Computed values

crystal  case  theory  remark  shortest Ru–Ru bond length [Å]  upper end of the Ru–Ru bond-length range [Å]  d(Ru–Mo_ads) [Å]
bare Ru(0001)  surface Ru atom (bonded to 9 Ru, and to Mo of the adsorbate; 0.1 Å above the adsorbate-free surface's top heavy atom; one of 2 alike) beside the adsorbed product of the step MoCl3* → MoCl2* + Cl* (earlier: MoCl5 dissociates at its bond to Cl, then the fragment gives Cl to the face), coverage 0.99 per nm²  r²SCAN+rVV10  the product may have lower forms  2.60  2.91  2.26